One impact of a neutral 50 eV Ne atom on HfO<sub>2</sub>(-111) (monoclinic, clean surface) (incident along the normal, aimed at a point 0.1 Å from the highest Hf atom, on a line that passes 1.69 Å from O at the top and 0.10 Å from Hf 0.9 Å below the top, slab at 0 K) was studied in r2SCAN molecular dynamics (remark: not checked against measurements; the pseudopotentials make the closest collision's repulsion too high; one trajectory, not a mean), where its outgoing kinetic energy of the scattered neon projectile equals 32.31 eV, its fraction of incident energy retained by the reflected Ne equals 64.6 %, its θ<sub>f</sub> (scattered Ne, from normal) equals 11 ° and its scattering angle θ of reflected neon (from the direction of incidence) equals 169 °.
One impact of a neutral 25 eV Ne atom on bare Cu(111) (incident along the normal, aimed at a point 0.1 Å from the highest Cu atom, on a line that passes 0.10 Å from Cu at the top and 1.36 Å from Cu 2.1 Å below the top, slab at 0 K) was studied in r2SCAN molecular dynamics (remark: not checked against measurements; the pseudopotentials make the closest collision's repulsion too low; one trajectory, not a mean), where its outgoing kinetic energy of the scattered neon projectile equals 8.31 eV, its fraction of incident energy retained by the reflected Ne equals 33.2 %, its θ<sub>f</sub> (scattered Ne, from normal) equals 14 ° and its scattering angle θ of reflected neon (from the direction of incidence) equals 166 °.